Computed values

We ran DFT-r2SCAN on the Hf-Zr-Mn-Rh compound HfZrMnRh in F-43m and found that its interband ε2 (3 eV) is 18 and its interband ε2 (5 eV) is 12. When the Zr-Au-Ga-Sn compound ZrAuGaSn in Pmmm is calculated with DFT-r2SCAN, the interband ε2 (3 eV) is 17 and the interband ε2 (5 eV) is 10. We ran DFT-r2SCAN on calcium disilicide in P4332 and found that its interband ε2 (0.5 eV) is 7.5, its interband ε2 (0.75 eV) is 7.4, its interband ε2 (1 eV) is 2.4, its interband ε2 (1.25 eV) is 6.5, its interband ε2 (1.5 eV) is 13 and its interband ε2 (2 eV) is 23. When the Mg-Cu-Zn compound MgCu2Zn6 in Immm is calculated with DFT-r2SCAN, the interband ε2 (3 eV) is 13 and the interband ε2 (5 eV) is 3.4.